Computed values

Calculations on the reaction CoCp2(g) + 2 SiH4(g) → CoSi2(s) + 2 CpH(g) + 3 H2(g) with ωB97M-V with measured sublimation enthalpies and rev-vdW-DF2's formation energy of the solid (remark: this method missed its lab check) yield a reaction enthalpy at 298 K of -2.50 eV.
With RPBE//rev-vdW-DF2, we obtain for the Al(C2H5)3Cl + RuCl(CO)3 → Al(C2H5)2Cl + Ru(C2H5)Cl(CO)3 reaction with all species adsorbed on Al/Ru-terminated RuAl(110) (remark: a bond is so stretched that an adsorbate may be little more than its pieces; a lower path, on which other bonds change too, may exist; the barrier may be far too high, as the path may not begin at the reactant's lowest pose; only an estimate, as no saddle converged) an activation barrier from the separately adsorbed reactants of 2.27 eV.
With PBE0-D3(BJ)//ωB97X-D3(BJ), we obtain for the gas-phase protolysis WH2Cp2 + HN(CH3)2 → WH(N(CH3)2)Cp2 + H2 (remark: the same calculation in ωB97M-V missed its lab check on activation energies) an activation enthalpy at 298 K (from separated reactants, singlet path) of 260.0 kJ/mol.
Calculations on a free-standing (112) slab of tetragonal (P42/nmc) HfO2 with 8 cation layers (orientation given for a 3.6 × 3.6 × 5.2 Å bulk cell, each surface carrying 3 adsorbed NH3 per 36 Å²) with PBEsol on r2SCAN+rVV10 geometries (remark: not checked against measurements; the film left that phase as it relaxed, and what it became depends on the search) yield an excess energy per surface area (mean of both faces, relative to the crystal and free NH3 at 0 K) of -0.066 J/m².
With r2SCAN on HSE06 geometries, we obtain for Y-site Hf paired with Y-site Ge in cubic Y2O3 (charge -1, spin 1/2, on the Y site with 6 O at a mean 2.28 Å and the Y site with 6 O at a mean 2.28 Å, about C1 symmetry, nucleus: O with 3 Y at 2.18 to 2.24 Å, 2.95 Å from the atom with the most spin) (remark: in a test radical the isotropic part was over 25% off the all-electron value) an isotropic ¹⁷O hyperfine coupling a of -11.0 MHz and an axial ¹⁷O hyperfine coupling b (A∥ = a + 2b) of -2.98 MHz.
Calculations on the post-reactive complex for GeCl3CH3 + Al(CH3)3 → GeCl2(CH3)2 + Al(CH3)2Cl (ligand exchange, gas phase) (singlet state) with ωB97M-V//ωB97X-D3(BJ) (remark: not checked against measurements) yield an enthalpy at 298 K relative to the separated reactants of -156.0 kJ/mol.
Calculations on Fe on Hf's site in HfZrO4 (Pc) (polar orthorhombic phase, Hf and Zr in alternate (001) planes, charge +1, spin 5/2, about C1 symmetry, nucleus: O with 1 Fe at 1.86 Å and 2 Zr at 2.10 to 2.25 Å, 1.86 Å from the atom with the most spin) with r2SCAN on HSE06 geometries (remark: a lower, rearranged state exists; in a test radical the isotropic part was over 25% off the all-electron value) yield an isotropic ¹⁷O hyperfine coupling a of -7.33 MHz and an axial ¹⁷O hyperfine coupling b (A∥ = a + 2b) of 2.48 MHz.
Calculations on HF adsorbate on RuSi(110) in the CsCl structure, terminated by both Ru and Si, carrying 12.3 preadsorbed F per nm² (surface cell area 0.97 nm²) with rev-vdW-DF2 (remark: this method missed its lab check on clean surfaces; the surface itself rearranges; the layer rearranges into a lower form than its reference; the layer has a lower arrangement that the search missed; may include a further rebuilding of the surface) yield an adsorption energy (negative if bound) of -0.24 eV and a change in adsorption energy from the clean surface (positive if weaker) of -0.06 eV.
Calculations on C on N's site in wurtzite AlN (P63mc) (charge +5, C relaxed off the site, like an interstitial beside a vacancy, no free-carrier scattering, 1e20 defects/cm³) with PBEsol (partly with r2SCAN force constants) + T-matrix and Boltzmann transport (remark: the same calculation in r2SCAN missed its lab check on dopants that give free carriers) yield a mean phonon-defect scattering rate from the mass change alone (2 THz) of 0.00070 ns⁻¹, a mean phonon-defect scattering rate from the mass change alone (3 THz) of 0.0035 ns⁻¹, a mean phonon-defect scattering rate from the mass change alone (4 THz) of 0.011 ns⁻¹, a mean phonon-defect scattering rate from the mass change alone (6 THz) of 0.066 ns⁻¹, a mean phonon-defect scattering rate from the mass change alone (8 THz) of 0.25 ns⁻¹ and a mean phonon-defect scattering rate from the mass change alone (12 THz) of 0.16 ns⁻¹.
With r²SCAN, we obtain for a Zn atom (bonded to 4 O; to 5 O without the defect; 3.17 Å from the defect) at an O vacancy holding two H (charge +2; as one H on metal and a hydroxyl; the missing O was bonded to 1 Ga and 3 Zn; nearest metals Ga at 1.7 Å, Zn at 2.1 Å, Zn at 2.1 Å, Zn at 2.3 Å and Zn at 3.4 Å) in Ga-Zn-O in the amorphous phase (Ga:Zn at. ratio 1:5) (remark: not checked against measurements; a learned potential made the glass; without the cell's charged background, about 0.2 eV higher per unit of positive charge; with the core hole its sign may differ) an initial-state Zn 1s binding-energy shift (relative to its element's mean in the defect-free film) of -0.10 eV and an initial-state Zn 1s binding-energy shift (relative to the same atom without the defect) of -0.04 eV.
With HSE06, we obtain for Cr on Al's site in α-Al2O3 (R-3c) (charge +1, spin 1, about C1 symmetry, nucleus: Al with 6 O at 1.85 to 1.96 Å, 3.27 Å from the atom with the most spin) (remark: the isotropic part lacks core polarization) an isotropic ²⁷Al hyperfine coupling a of 4.67 MHz and an axial ²⁷Al hyperfine coupling b (A∥ = a + 2b) of 0.85 MHz.
Calculations on the reaction CH3* → CH2* + H* on Si-terminated Mo3Si(110) precovered with 7.4 CH3 per nm² (1.35 nm² cell) with rev-vdW-DF2 (remark: the layer has a lower arrangement that the search missed; the barrier may be too high, as the path starts above the reactants' lowest state) yield a C-H distance in the transition state (breaking bond) of 1.70 Å, a magnitude of the transition state's imaginary frequency (rigid slab) of 820 cm-1, a net Bader charge on the adsorbate in the transition state of -1.03 e and a zero-point correction to the forward barrier of -0.14 eV.
Calculations on Bi on Si's site at the perfect screw dislocation in Si (Fd-3m) (Burgers vector 1/2⟨110⟩, line along ⟨110⟩, core structure: glide set, reconstructed with a double period, one defect per 15.4 Å of line) with r²SCAN (remark: not checked against measurements) yield a transition level above the bulk valence band (+1/0, at the core) of 0.47 eV.
With HSE06, we obtain for a Ti interstitial in cubic BAs (F-43m, no. 216) (lowest-energy structure on the migration pathway) (remark: not checked against measurements) a relaxation volume (charge 0) of 15.6 Å³.
With HSE06 (partly with r2SCAN force constants) + T-matrix and Boltzmann transport, we obtain for In-site Ba in bixbyite In2O3 (In site with S6 symmetry, charge state -1, free-carrier scattering neglected, defect concentration 1 × 10²⁰ cm⁻³) (remark: the same calculation in r2SCAN missed its lab check on dopants that give free carriers; the defect's scattering is probably a little low; rough, as an atom is too loosely held to be harmonic) a lattice thermal conductivity at 300 K (free paths limited by boundaries to 20 nm) of 3.41 W/(m K), a lattice thermal conductivity at 300 K (free paths limited by boundaries to 100 nm) of 5.29 W/(m K) and a lattice thermal conductivity at 300 K (free paths limited by boundaries to 1000 nm) of 8.24 W/(m K).
With ωB97M-V/SMD//B3LYP-D4, we obtain for the breaking of the Ta-O bond in a cluster model of Ta2O5, TaO(OH)2-OTaO(OH)2, on reaction with OH⁻ in the aqueous phase (1 M etchant, no further explicit water, hydrolysis) (remark: this method missed its lab check; in ωB97M-V/SMD it lies below a neighboring minimum, so is no barrier from that side; includes the metal's uptake of water; the metal may hold too few waters; with so few waters the separated reactants lie too high, so the etchant seems too reactive; forms with a further bridge, which can be much lower, were left out) a Gibbs energy of the transition state relative to the separated reactants (Ta-O breaks, 25 °C) of -56.2 kJ/mol.